Relaxed structures from a DFT study of these cases, among others:
- a bilayer of WSiGeN4 (N-Si-N-W-N-Ge-N from the bottom) in AbBcBbA BcCaCcB stacking; sites lettered from the bottom, anions in capitals
- a bilayer of WSiGeN4 (N-Si-N-W-N-Ge-N from the bottom) in AbBcBbA CaAbAaC stacking; sites lettered from the bottom, anions in capitals
- a bilayer of WSiGeN4 (N-Si-N-W-N-Ge-N from the bottom) midway between AbBcBbA BcCaCcB and AbBcBbA CaAbAaC stacking; sites lettered from the bottom, anions in capitals
- a bilayer of WSiGeN4 (N-Si-N-W-N-Ge-N from the bottom) in AbBcBbA AbBcBbA stacking; sites lettered from the bottom, anions in capitals
- a bilayer of WSiGeN4 (N-Si-N-W-N-Ge-N from the bottom) sliding from AbBcBbA BcCaCcB to AbBcBbA CaAbAaC stacking; sites lettered from the bottom, anions in capitals
- a bilayer of WSiGeN4 (N-Si-N-W-N-Ge-N from the bottom) with its upper layer shifted 1/6 of the cell's long diagonal from AbBcBbA AbBcBbA stacking; sites lettered from the bottom, anions in capitals
- a bilayer of WSiGeN4 (N-Si-N-W-N-Ge-N from the bottom) with its upper layer shifted 5/12 of the cell's long diagonal from AbBcBbA AbBcBbA stacking; sites lettered from the bottom, anions in capitals
- a bilayer of WSiGeN4 (N-Si-N-W-N-Ge-N from the bottom) with its upper layer shifted 7/12 of the cell's long diagonal from AbBcBbA AbBcBbA stacking; sites lettered from the bottom, anions in capitals

They can include metastable forms, forms that only their symmetry keeps from distorting, and reference structures, such as a clean host or a free molecule. Many lattices were held, and may come from another functional.

A free-standing sheet (2 Ge, 8 N, 2 Si and 2 W atoms), relaxed in r2SCAN+rVV10:
14
Lattice="2.5501 -1.4723 0 2.5501 1.4723 0 0 0 32" pbc="T T F"
N 0 0 7.109
Si 1.7 0 7.582
N 1.7 0 9.319
W 3.4 0 10.56
N 1.7 0 11.795
Ge 1.7 0 13.646
N 0 0 14.27
N 0 0 17.731
Si 1.7 0 18.202
N 1.7 0 19.939
W 3.4 0 21.179
N 1.7 0 22.415
Ge 1.7 0 24.266
N 0 0 24.891

A free-standing sheet (2 Ge, 8 N, 2 Si and 2 W atoms), relaxed in r2SCAN+rVV10 with the layers' lateral shift held:
14
Lattice="2.5501 -1.4723 0 2.5501 1.4723 0 0 0 32" pbc="T T F"
N 0.012 0 7.24
Si 1.712 0 7.713
N 1.707 0 9.45
W 3.405 0 10.69
N 1.703 0 11.926
Ge 1.681 0 13.777
N 5.08 0 14.4
N 0.865 0 17.601
Si 2.563 0 18.071
N 2.551 0 19.808
W 4.249 0 21.048
N 2.547 0 22.284
Ge 2.538 0 24.135
N 0.838 0 24.76

A free-standing sheet (2 Ge, 8 N, 2 Si and 2 W atoms), relaxed in r2SCAN+rVV10:
14
Lattice="2.5501 -1.4723 0 2.5501 1.4723 0 0 0 32" pbc="T T F"
N 0 0 7.374
Si 1.7 0 7.847
N 1.7 0 9.584
W 3.4 0 10.824
N 1.7 0 12.06
Ge 1.7 0 13.911
N 0 0 14.532
N 1.7 0 17.467
Si 3.4 0 17.938
N 3.4 0 19.674
W 0 0 20.914
N 3.4 0 22.15
Ge 3.4 0 24.001
N 1.7 0 24.626

A free-standing sheet (2 Ge, 8 N, 2 Si and 2 W atoms), relaxed in r2SCAN+rVV10 with the layers' lateral shift held:
14
Lattice="2.5501 -1.4723 0 2.5501 1.4723 0 0 0 32" pbc="T T F"
N 5.096 0 7.346
Si 1.696 0 7.819
N 1.698 0 9.557
W 3.398 0 10.797
N 1.699 0 12.033
Ge 1.707 0 13.884
N 0.007 0 14.506
N 2.121 0 17.493
Si 3.822 0 17.964
N 3.825 0 19.701
W 0.425 0 20.941
N 3.826 0 22.178
Ge 3.829 0 24.029
N 2.129 0 24.654

A free-standing sheet (2 Ge, 8 N, 2 Si and 2 W atoms), relaxed in r2SCAN+rVV10 with the layers' lateral shift held:
14
Lattice="2.5501 -1.4723 0 2.5501 1.4723 0 0 0 32" pbc="T T F"
N 0 0 7.334
Si 1.7 0 7.807
N 1.7 0 9.544
W 3.4 0 10.784
N 1.7 0 12.02
Ge 1.701 0 13.871
N 0 0 14.493
N 2.551 0 17.507
Si 4.252 0 17.977
N 4.25 0 19.714
W 0.85 0 20.954
N 4.25 0 22.19
Ge 4.249 0 24.041
N 2.549 0 24.666

A free-standing sheet (2 Ge, 8 N, 2 Si and 2 W atoms), relaxed in r2SCAN+rVV10 with the layers' lateral shift held:
14
Lattice="2.5501 -1.4723 0 2.5501 1.4723 0 0 0 32" pbc="T T F"
N 0.005 0 7.367
Si 1.705 0 7.84
N 1.703 0 9.577
W 3.402 0 10.817
N 1.701 0 12.053
Ge 1.693 0 13.904
N 5.092 0 14.525
N 2.983 0 17.475
Si 4.682 0 17.944
N 4.676 0 19.681
W 1.274 0 20.921
N 4.674 0 22.157
Ge 4.669 0 24.008
N 2.969 0 24.633

A free-standing sheet (2 Ge, 8 N, 2 Si and 2 W atoms), relaxed in r2SCAN+rVV10:
14
Lattice="2.5501 -1.4723 0 2.5501 1.4723 0 0 0 32" pbc="T T F"
N 0 0 7.386
Si 1.7 0 7.859
N 1.7 0 9.596
W 3.4 0 10.837
N 1.7 0 12.073
Ge 1.7 0 13.924
N 0 0 14.545
N 3.4 0 17.455
Si 0 0 17.924
N 0 0 19.661
W 1.7 0 20.901
N 0 0 22.138
Ge 0 0 23.989
N 3.4 0 24.614

A free-standing sheet (2 Ge, 8 N, 2 Si and 2 W atoms), relaxed in r2SCAN+rVV10 with the layers' lateral shift held:
14
Lattice="2.5501 -1.4723 0 2.5501 1.4723 0 0 0 32" pbc="T T F"
N 5.089 0 7.242
Si 1.689 0 7.714
N 1.694 0 9.451
W 3.396 0 10.692
N 1.698 0 11.928
Ge 1.717 0 13.778
N 0.018 0 14.401
N 4.235 0 17.599
Si 0.837 0 18.07
N 0.849 0 19.806
W 2.552 0 21.047
N 0.854 0 22.283
Ge 0.862 0 24.134
N 4.262 0 24.758

A free-standing sheet (2 Ge, 8 N, 2 Si and 2 W atoms), relaxed in rev-vdW-DF2:
14
Lattice="2.5625 -1.4794 0 2.5625 1.4794 0 0 0 32" pbc="T T F"
N 0 0 7.062
Si 1.708 0 7.54
N 1.708 0 9.287
W 3.417 0 10.528
N 1.708 0 11.764
Ge 1.708 0 13.628
N 0 0 14.267
N 0 0 17.734
Si 1.708 0 18.211
N 1.708 0 19.959
W 3.417 0 21.199
N 1.708 0 22.435
Ge 1.708 0 24.3
N 0 0 24.938

A free-standing sheet (2 Ge, 8 N, 2 Si and 2 W atoms), relaxed in rev-vdW-DF2 with the layers' lateral shift held:
14
Lattice="2.5625 -1.4794 0 2.5625 1.4794 0 0 0 32" pbc="T T F"
N 0.011 0 7.182
Si 1.719 0 7.66
N 1.714 0 9.408
W 3.421 0 10.648
N 1.711 0 11.884
Ge 1.692 0 13.749
N 5.108 0 14.387
N 0.867 0 17.614
Si 2.573 0 18.091
N 2.563 0 19.839
W 4.27 0 21.079
N 2.56 0 22.315
Ge 2.552 0 24.18
N 0.844 0 24.818

A free-standing sheet (2 Ge, 8 N, 2 Si and 2 W atoms), relaxed in rev-vdW-DF2:
14
Lattice="2.5625 -1.4794 0 2.5625 1.4794 0 0 0 32" pbc="T T F"
N 0 0 7.318
Si 1.708 0 7.796
N 1.708 0 9.543
W 3.417 0 10.784
N 1.708 0 12.019
Ge 1.708 0 13.884
N 0 0 14.521
N 1.708 0 17.479
Si 3.417 0 17.956
N 3.417 0 19.704
W 0 0 20.944
N 3.417 0 22.179
Ge 3.417 0 24.044
N 1.708 0 24.682

A free-standing sheet (2 Ge, 8 N, 2 Si and 2 W atoms), relaxed in rev-vdW-DF2 with the layers' lateral shift held:
14
Lattice="2.5625 -1.4794 0 2.5625 1.4794 0 0 0 32" pbc="T T F"
N 5.121 0 7.292
Si 1.704 0 7.77
N 1.706 0 9.518
W 3.415 0 10.758
N 1.707 0 11.994
Ge 1.715 0 13.859
N 0.006 0 14.496
N 2.131 0 17.504
Si 3.841 0 17.981
N 3.843 0 19.729
W 0.427 0 20.969
N 3.844 0 22.205
Ge 3.847 0 24.07
N 2.139 0 24.708

A free-standing sheet (2 Ge, 8 N, 2 Si and 2 W atoms), relaxed in rev-vdW-DF2 with the layers' lateral shift held:
14
Lattice="2.5625 -1.4794 0 2.5625 1.4794 0 0 0 32" pbc="T T F"
N 0 0 7.28
Si 1.709 0 7.758
N 1.708 0 9.506
W 3.416 0 10.746
N 1.708 0 11.982
Ge 1.709 0 13.846
N 0 0 14.484
N 2.564 0 17.516
Si 4.273 0 17.993
N 4.271 0 19.741
W 0.854 0 20.981
N 4.27 0 22.217
Ge 4.27 0 24.082
N 2.561 0 24.72

A free-standing sheet (2 Ge, 8 N, 2 Si and 2 W atoms), relaxed in rev-vdW-DF2 with the layers' lateral shift held:
14
Lattice="2.5625 -1.4794 0 2.5625 1.4794 0 0 0 32" pbc="T T F"
N 0.005 0 7.307
Si 1.713 0 7.785
N 1.711 0 9.533
W 3.418 0 10.773
N 1.709 0 12.009
Ge 1.702 0 13.874
N 5.117 0 14.511
N 2.996 0 17.49
Si 4.704 0 17.966
N 4.698 0 19.714
W 1.28 0 20.954
N 4.696 0 22.19
Ge 4.692 0 24.055
N 2.984 0 24.693

A free-standing sheet (2 Ge, 8 N, 2 Si and 2 W atoms), relaxed in rev-vdW-DF2:
14
Lattice="2.5625 -1.4794 0 2.5625 1.4794 0 0 0 32" pbc="T T F"
N 0 0 7.336
Si 1.708 0 7.814
N 1.708 0 9.561
W 3.417 0 10.802
N 1.708 0 12.038
Ge 1.708 0 13.902
N 0 0 14.539
N 3.417 0 17.462
Si 0 0 17.937
N 0 0 19.685
W 1.708 0 20.925
N 0 0 22.161
Ge 0 0 24.026
N 3.417 0 24.664

A free-standing sheet (2 Ge, 8 N, 2 Si and 2 W atoms), relaxed in rev-vdW-DF2 with the layers' lateral shift held:
14
Lattice="2.5625 -1.4794 0 2.5625 1.4794 0 0 0 32" pbc="T T F"
N 5.114 0 7.187
Si 1.698 0 7.664
N 1.703 0 9.412
W 3.413 0 10.652
N 1.706 0 11.888
Ge 1.724 0 13.753
N 0.017 0 14.391
N 4.257 0 17.61
Si 0.842 0 18.087
N 0.853 0 19.834
W 2.564 0 21.075
N 0.857 0 22.31
Ge 0.865 0 24.175
N 4.282 0 24.813

A free-standing sheet (2 Ge, 8 N, 2 Si and 2 W atoms), relaxed in optB86b-vdW:
14
Lattice="2.5612 -1.4787 0 2.5612 1.4787 0 0 0 32" pbc="T T F"
N 0 0 7.066
Si 1.707 0 7.546
N 1.707 0 9.295
W 3.415 0 10.535
N 1.707 0 11.772
Ge 1.707 0 13.635
N 0 0 14.276
N 0 0 17.725
Si 1.707 0 18.205
N 1.707 0 19.954
W 3.415 0 21.194
N 1.707 0 22.431
Ge 1.707 0 24.294
N 0 0 24.934

A free-standing sheet (2 Ge, 8 N, 2 Si and 2 W atoms), relaxed in optB86b-vdW with the layers' lateral shift held:
14
Lattice="2.5612 -1.4787 0 2.5612 1.4787 0 0 0 32" pbc="T T F"
N 0.011 0 7.187
Si 1.718 0 7.667
N 1.714 0 9.415
W 3.419 0 10.656
N 1.71 0 11.893
Ge 1.69 0 13.756
N 5.104 0 14.396
N 0.867 0 17.605
Si 2.573 0 18.085
N 2.562 0 19.833
W 4.267 0 21.074
N 2.558 0 22.31
Ge 2.55 0 24.174
N 0.843 0 24.813

A free-standing sheet (2 Ge, 8 N, 2 Si and 2 W atoms), relaxed in optB86b-vdW:
14
Lattice="2.5612 -1.4787 0 2.5612 1.4787 0 0 0 32" pbc="T T F"
N 0 0 7.32
Si 1.707 0 7.801
N 1.707 0 9.549
W 3.415 0 10.789
N 1.707 0 12.026
Ge 1.707 0 13.889
N 0 0 14.527
N 1.707 0 17.472
Si 3.415 0 17.952
N 3.415 0 19.7
W 0 0 20.94
N 3.415 0 22.177
Ge 3.415 0 24.04
N 1.707 0 24.68

A free-standing sheet (2 Ge, 8 N, 2 Si and 2 W atoms), relaxed in optB86b-vdW with the layers' lateral shift held:
14
Lattice="2.5612 -1.4787 0 2.5612 1.4787 0 0 0 32" pbc="T T F"
N 5.118 0 7.295
Si 1.703 0 7.775
N 1.705 0 9.524
W 3.413 0 10.764
N 1.706 0 12.001
Ge 1.714 0 13.864
N 0.007 0 14.503
N 2.13 0 17.497
Si 3.838 0 17.977
N 3.841 0 19.725
W 0.427 0 20.965
N 3.843 0 22.202
Ge 3.845 0 24.065
N 2.138 0 24.705

A free-standing sheet (2 Ge, 8 N, 2 Si and 2 W atoms), relaxed in optB86b-vdW with the layers' lateral shift held:
14
Lattice="2.5612 -1.4787 0 2.5612 1.4787 0 0 0 32" pbc="T T F"
N 0 0 7.282
Si 1.708 0 7.763
N 1.707 0 9.511
W 3.415 0 10.752
N 1.707 0 11.988
Ge 1.708 0 13.851
N 0 0 14.491
N 2.563 0 17.51
Si 4.271 0 17.989
N 4.268 0 19.737
W 0.853 0 20.978
N 4.268 0 22.214
Ge 4.268 0 24.078
N 2.56 0 24.718

A free-standing sheet (2 Ge, 8 N, 2 Si and 2 W atoms), relaxed in optB86b-vdW with the layers' lateral shift held:
14
Lattice="2.5612 -1.4787 0 2.5612 1.4787 0 0 0 32" pbc="T T F"
N 0.005 0 7.312
Si 1.712 0 7.793
N 1.71 0 9.541
W 3.417 0 10.782
N 1.708 0 12.018
Ge 1.701 0 13.881
N 5.114 0 14.521
N 2.995 0 17.48
Si 4.702 0 17.959
N 4.696 0 19.707
W 1.28 0 20.948
N 4.694 0 22.184
Ge 4.69 0 24.048
N 2.982 0 24.687

A free-standing sheet (2 Ge, 8 N, 2 Si and 2 W atoms), relaxed in optB86b-vdW:
14
Lattice="2.5612 -1.4787 0 2.5612 1.4787 0 0 0 32" pbc="T T F"
N 0 0 7.337
Si 1.707 0 7.818
N 1.707 0 9.566
W 3.415 0 10.807
N 1.707 0 12.044
Ge 1.707 0 13.907
N 0 0 14.546
N 3.415 0 17.455
Si 0 0 17.934
N 0 0 19.682
W 1.707 0 20.923
N 0 0 22.159
Ge 0 0 24.023
N 3.415 0 24.662

A free-standing sheet (2 Ge, 8 N, 2 Si and 2 W atoms), relaxed in optB86b-vdW with the layers' lateral shift held:
14
Lattice="2.5612 -1.4787 0 2.5612 1.4787 0 0 0 32" pbc="T T F"
N 5.111 0 7.19
Si 1.696 0 7.671
N 1.702 0 9.419
W 3.411 0 10.66
N 1.705 0 11.896
Ge 1.724 0 13.759
N 0.018 0 14.399
N 4.254 0 17.601
Si 0.841 0 18.081
N 0.853 0 19.829
W 2.563 0 21.07
N 0.857 0 22.306
Ge 0.865 0 24.17
N 4.28 0 24.81

A free-standing sheet (2 Ge, 8 N, 2 Si and 2 W atoms), relaxed in LDA:
14
Lattice="2.5396 -1.4662 0 2.5396 1.4662 0 0 0 32" pbc="T T F"
N 0 0 7.075
Si 1.693 0 7.546
N 1.693 0 9.281
W 3.386 0 10.507
N 1.693 0 11.73
Ge 1.693 0 13.575
N 0 0 14.196
N 0 0 17.804
Si 1.693 0 18.275
N 1.693 0 20.01
W 3.386 0 21.236
N 1.693 0 22.459
Ge 1.693 0 24.305
N 0 0 24.925

A free-standing sheet (2 Ge, 8 N, 2 Si and 2 W atoms), relaxed in LDA with the layers' lateral shift held:
14
Lattice="2.5396 -1.4662 0 2.5396 1.4662 0 0 0 32" pbc="T T F"
N 0.007 0 7.232
Si 1.7 0 7.703
N 1.697 0 9.438
W 3.389 0 10.664
N 1.695 0 11.887
Ge 1.682 0 13.733
N 5.067 0 14.353
N 0.855 0 17.647
Si 2.547 0 18.117
N 2.54 0 19.852
W 4.232 0 21.078
N 2.538 0 22.301
Ge 2.532 0 24.147
N 0.839 0 24.767

A free-standing sheet (2 Ge, 8 N, 2 Si and 2 W atoms), relaxed in LDA:
14
Lattice="2.5396 -1.4662 0 2.5396 1.4662 0 0 0 32" pbc="T T F"
N 0 0 7.406
Si 1.693 0 7.876
N 1.693 0 9.612
W 3.386 0 10.838
N 1.693 0 12.061
Ge 1.693 0 13.906
N 0 0 14.525
N 1.693 0 17.474
Si 3.386 0 17.944
N 3.386 0 19.679
W 0 0 20.905
N 3.386 0 22.128
Ge 3.386 0 23.974
N 1.693 0 24.594

A free-standing sheet (2 Ge, 8 N, 2 Si and 2 W atoms), relaxed in LDA with the layers' lateral shift held:
14
Lattice="2.5396 -1.4662 0 2.5396 1.4662 0 0 0 32" pbc="T T F"
N 5.076 0 7.378
Si 1.69 0 7.849
N 1.691 0 9.584
W 3.385 0 10.81
N 1.692 0 12.033
Ge 1.699 0 13.878
N 0.006 0 14.497
N 2.113 0 17.502
Si 3.807 0 17.972
N 3.809 0 19.707
W 0.423 0 20.933
N 3.81 0 22.156
Ge 3.812 0 24.002
N 2.119 0 24.622

A free-standing sheet (2 Ge, 8 N, 2 Si and 2 W atoms), relaxed in LDA with the layers' lateral shift held:
14
Lattice="2.5396 -1.4662 0 2.5396 1.4662 0 0 0 32" pbc="T T F"
N 0 0 7.362
Si 1.693 0 7.833
N 1.693 0 9.568
W 3.386 0 10.794
N 1.693 0 12.017
Ge 1.693 0 13.862
N 0 0 14.482
N 2.541 0 17.518
Si 4.235 0 17.988
N 4.232 0 19.723
W 0.846 0 20.949
N 4.232 0 22.172
Ge 4.231 0 24.017
N 2.538 0 24.638

A free-standing sheet (2 Ge, 8 N, 2 Si and 2 W atoms), relaxed in LDA with the layers' lateral shift held:
14
Lattice="2.5396 -1.4662 0 2.5396 1.4662 0 0 0 32" pbc="T T F"
N 0.005 0 7.399
Si 1.698 0 7.87
N 1.695 0 9.605
W 3.388 0 10.831
N 1.694 0 12.054
Ge 1.687 0 13.899
N 5.072 0 14.519
N 2.969 0 17.482
Si 4.662 0 17.95
N 4.656 0 19.686
W 1.269 0 20.912
N 4.654 0 22.135
Ge 4.65 0 23.98
N 2.957 0 24.601

A free-standing sheet (2 Ge, 8 N, 2 Si and 2 W atoms), relaxed in LDA:
14
Lattice="2.5396 -1.4662 0 2.5396 1.4662 0 0 0 32" pbc="T T F"
N 0 0 7.434
Si 1.693 0 7.905
N 1.693 0 9.64
W 3.386 0 10.866
N 1.693 0 12.089
Ge 1.693 0 13.934
N 0 0 14.554
N 3.386 0 17.447
Si 0 0 17.915
N 0 0 19.65
W 1.693 0 20.877
N 0 0 22.099
Ge 0 0 23.945
N 3.386 0 24.566

A free-standing sheet (2 Ge, 8 N, 2 Si and 2 W atoms), relaxed in LDA with the layers' lateral shift held:
14
Lattice="2.5396 -1.4662 0 2.5396 1.4662 0 0 0 32" pbc="T T F"
N 5.071 0 7.238
Si 1.685 0 7.709
N 1.689 0 9.444
W 3.383 0 10.67
N 1.692 0 11.893
Ge 1.705 0 13.739
N 0.012 0 14.359
N 4.223 0 17.641
Si 0.837 0 18.111
N 0.846 0 19.846
W 2.541 0 21.072
N 0.849 0 22.295
Ge 0.855 0 24.141
N 4.241 0 24.761

A free-standing sheet (2 Ge, 8 N, 2 Si and 2 W atoms), relaxed in r2SCAN+rVV10 with the layers' lateral shift held:
14
Lattice="2.5501 -1.4723 0 2.5501 1.4723 0 0 0 32" pbc="T T F"
N 2.549 1.46 7.289
Si 1.699 -0.012 7.762
N 1.699 -0.007 9.499
W 3.399 -0.005 10.74
N 1.699 -0.002 11.976
Ge 1.703 0.019 13.826
N 2.553 -1.452 14.449
N 2.55 0.354 17.551
Si 4.251 0.356 18.021
N 4.249 0.366 19.758
W 0.849 0.369 20.999
N 4.25 0.371 22.235
Ge 4.251 0.38 24.086
N 2.551 0.38 24.711
